Simulation summary

| Formula | Symmetry | Functional | Remark | Result | experimental value |
|---|---|---|---|---|---|
| monoclinic Ga₂O₃ | C2/m, No. 12 | PBEsol | - | volumetric mass density 5.646 g/cm3; mean nearest-neighbour (NN) spacing 1.886 Å; unit-cell parameter a 15.46 Å; b-axis lattice constant 3.020 Å; unit cell dimension c 8.437 Å; ∠(a, c) of the conventional cell 122.9 ° | Ga2O3 (α (corundum), R-3c): density 6.4762 g/cm³ (297 K, X-ray density) |
| hexagonal Sr₂Si₃Al | P6̄m2, No. 187 | r2SCAN | - | volumetric mass density 3.315 g/cm3; mean nearest-neighbour (NN) spacing 2.722 Å; unit-cell parameter a 4.204 Å; unit cell dimension c 9.379 Å; avg. NN distance at the Si site (3 neighbors) 2.427 Å | - |
| Mg2ZnO3 | Immm | HSE06 | - | volumetric mass density 4.247 g/cm3; mean nearest-neighbour (NN) spacing 1.922 Å; unit-cell parameter a 2.922 Å; b-axis lattice constant 3.548 Å; unit cell dimension c 12.22 Å; avg. NN distance at the Mg site (7 neighbors) 2.311 Å | - |
| cubic ZrTiFe₄ | F4̄3m, No. 216 | r2SCAN | doubtful | volumetric mass density 7.104 g/cm3; mean nearest-neighbour (NN) spacing 2.603 Å; unit-cell parameter a 6.972 Å; avg. NN distance at the Zr site (16 neighbors) 2.923 Å | - |